Computed values

[r²SCAN] Sr2GeO4 (I4/mmm): lowest q = 0 optical phonon frequency ν_opt (minus sign if imaginary) = 131.4 cm⁻¹, ε_∞ (isotropic average) = 3.742, isotropically averaged refractive index n(λ → ∞) = 1.935, birefringence Δn (n_e − n_o) = -0.004
[SOGGA] KPH2 (Imm2): lowest q = 0 optical phonon frequency ν_opt (minus sign if imaginary) = 105.3 cm⁻¹
[optB88-vdW] Ti2S2SeTe (P3m1), on the lattice of Zr2S2SeTe: lowest q = 0 optical phonon frequency ν_opt (minus sign if imaginary) = -101.9 cm⁻¹
[GGA-PBEsol] Zn5S4Te (P3m1), -2% uniaxial strain along [1-100]: lowest q = 0 optical phonon frequency ν_opt (minus sign if imaginary) = 21.95 cm⁻¹
[HSE] AlGa3Se6 (P1), on the lattice of AlGa3S6: lowest q = 0 optical phonon frequency ν_opt (minus sign if imaginary) = 52.32 cm⁻¹
[PET-OMat-S (machine-learned potential)] HfNi3 (Pm-3m), on the lattice of HfIr3: lowest q = 0 optical phonon frequency ν_opt (minus sign if imaginary) = 96.43 cm⁻¹
[rVV10] CsScS2 (P63/mmc), -3% uniaxial strain along [1-100]: lowest q = 0 optical phonon frequency ν_opt (minus sign if imaginary) = 48.79 cm⁻¹
[PET-OMat-S (machine-learned potential)] Ti5TaAu2 (P-4m2): lowest q = 0 optical phonon frequency ν_opt (minus sign if imaginary) = 91.47 cm⁻¹